Calculated properties

With r²SCAN, we obtain for a Ti2YS4I(101) slab [P4/mmm] (12.4 Å film) a mean nearest-neighbor separation of 2.419 angstrom, a z_max − z_min of the slab's atomic positions of 11.59 angstrom and a minimum interatomic distance of 2.195 angstrom.

Calculations on a Zn4Ba3Ge2(010) slab [C2/m] (6.6 Å film) with r²SCAN yield a mean nearest-neighbor separation of 2.759 angstrom, a z_max − z_min of the slab's atomic positions of 4.949 angstrom and a minimum interatomic distance of 2.418 angstrom.

Calculations on a Zn2CdS2Se(10-10) slab [P63mc] (10.3 Å film) with HSE06 yield a mean nearest-neighbor separation of 2.369 angstrom, a z_max − z_min of the slab's atomic positions of 8.784 angstrom and a minimum interatomic distance of 2.210 angstrom.

With r²SCAN, we obtain for a SnHf6C(11-20) slab [R-3] (4.2 Å film) a mean nearest-neighbor separation of 2.272 angstrom, a z_max − z_min of the slab's atomic positions of 3.286 angstrom and a minimum interatomic distance of 2.104 angstrom.